{"compound": "Al0.75Sc0.25N (wurtzite), Mg content 4.17% and Zr content 4.17% of cation sites", "system": "stress-free, one quasi-random Al32Sc12Zr2Mg2N48 cell, lowest unconstrained path found for polarization reversal in 48 formula units", "method": "r2SCAN+rVV10", "volume per cation site (at the transition state) [Å³]": 23.21, "c/a ratio (at the transition state)": 1.514, "calculated band gap (at the transition state) [eV]": 3.2}
{"compound": "W", "space_group": "Pm-3n", "system": "dissolved Ag", "method": "r2SCAN", "remark": "this method missed its lab check on differences between solutes", "equilibrium activation energy of diffusion by vacancies, from its most stable site [eV]": 6.52}
{"compound": "diamond cubic Si", "space_group": "Fd-3m", "system": "Au on Si's site next to In on Si's site, charge 0, spin 1, about C3v symmetry, nucleus: Si with 4 Si at 2.35 to 2.36 Å, 5.93 Å from the atom with the most spin, mean of 6 alike", "method": "HSE06", "remark": "the ground state is unsure; the isotropic part lacks core polarization", "principal ²⁹Si hyperfine value (smallest in size) [MHz]": -5.96, "principal ²⁹Si hyperfine value (middle in size) [MHz]": -6.18, "principal ²⁹Si hyperfine value (largest in size) [MHz]": -12.4}
{"compound": "aqueous reaction H3PO4 + In(OH)2(NHInF(OH)(H2O))(H2O) → P(O)(OH)2(OInF(OH)(H2O)) + In(OH)2(NH2)(H2O)", "system": "undissociated molecules at 1 mol/L in pure water, no explicit solvent", "method": "ωB97M-V/SMD//B3LYP-D4", "remark": "checked against only a few measurements", "Gibbs energy of reaction at 25 °C [kJ/mol]": -35.9, "electronic energy of reaction [kJ/mol]": -33.6}
{"compound": "amorphous Ga-Zn-O with Ga:Zn = 1:2", "system": "O atom (bonded to 4 Zn; 3.25 Å from the defect) at an O vacancy (charge 0; the missing O was bonded to 4 Zn; nearest metals Zn at 1.7 Å, Zn at 1.8 Å, Zn at 2.0 Å, Zn at 3.1 Å and Zn at 3.3 Å)", "method": "LAK on r2SCAN geometries", "remark": "such values missed their lab check; a learned potential made the glass", "quadrupole coupling C_Q of ¹⁷O [MHz]": -1.33}
{"compound": "gas-phase abstraction Ta((CH3)3CN)(N(CH3)2)3 + CH3 → Ta((CH3)3CN)(CH3NCH2)(N(CH3)2)2 + CH4", "method": "r2SCAN-D4//ωB97X-D3(BJ)", "remark": "the same calculation in ωB97M-V missed its lab check on transition metals' reaction enthalpies", "reaction enthalpy at 298 K [kJ/mol]": -63.8}
{"compound": "amorphous In-Zn-O with In:Zn = 1:3", "system": "Zn atom (neighbours O at 1.87, 1.89 and 1.90 Å; nearest metal Zn at 2.72 Å; 3.52 Å from the defect) at interstitial H (charge +1; as a hydroxyl; nearest metals Zn at 2.3 Å, Zn at 2.5 Å, In at 2.6 Å, In at 2.9 Å and Zn at 2.9 Å)", "method": "r2SCAN ΔSCF", "remark": "not checked against measurements; a learned potential made the glass; includes a lasting rearrangement of the glass; without the cell's charged background, about 0.2 eV higher per unit of positive charge", "core-level Zn 2p binding-energy shift (relative to its element's mean in the defect-free film) [eV]": 0.60}
{"compound": "bare CoSi2(111) slab whose topmost trilayer is Si–Co–Si", "system": "Cl atom (bonded to Si and Co of the surface) of reacted GaCl3 (split into Cl2Ga (on Co and Si) and Cl (on Co and Si)), coverage 0.91 per nm²", "method": "r2SCAN+rVV10", "remark": "other products may be lower", "bond length Cl-Si (to the surface) [Å]": 2.16, "bond length Cl-Co (to the surface) [Å]": 2.40, "height above the adsorbate-free surface's top heavy atom [Å]": 1.7}
{"compound": "the reaction Ni(EtCp)2* → Ni(cyclo[C(CHCH3)CHCHCHCH])(EtCp)* + H* on Ni/Si-terminated NiSi(111) precovered with 2.6 N(CH3)2 per nm²", "system": "1.54 nm² cell", "method": "rev-vdW-DF2", "C-H distance in the transition state (breaking bond) [Å]": 1.57, "magnitude of the transition state's imaginary frequency (rigid slab) [cm-1]": 774, "net Bader charge on the adsorbate in the transition state [e]": -0.76, "zero-point correction to the forward barrier [eV]": -0.17}
{"compound": "O-doped AlN (P63mc, 6.25% of N sites substituted, 3.0×10²¹ cm⁻³)", "system": "periodic array of neutral dopants, at the undoped r2SCAN lattice, no spin-orbit coupling", "method": "r2SCAN", "remark": "the same calculation in HSE06 missed its lab check", "optical effective mass along c (undoped host with as many electrons in rigid bands) [m_e]": 0.472, "optical effective mass perpendicular to c (undoped host with as many electrons in rigid bands) [m_e]": 0.596}
{"compound": "reaction Rh(MeCp)(chd)* → Rh(cyclo[C(CH2)CHCHCHCH])(chd)* + H* on Rh(211) precovered with 7.9 NH per nm²", "system": "1.78 nm² cell, chd: 1,3-cyclohexadiene", "method": "RPBE//rev-vdW-DF2", "remark": "the reactant is unbound in this method, so this means little", "activation barrier from the adsorbed reactant [eV]": 1.99}
{"compound": "ordered In0.25Al0.75P", "space_group": "P-43m", "system": "strontium-on-indium substitution (Sr(In)), an ordered alloy", "method": "HSE06", "remark": "the host's gap may be too narrow; not checked against measurements", "transition level above valence band (0/-1) [eV]": 0.64, "transition level below conduction band (0/-1) [eV]": 1.77}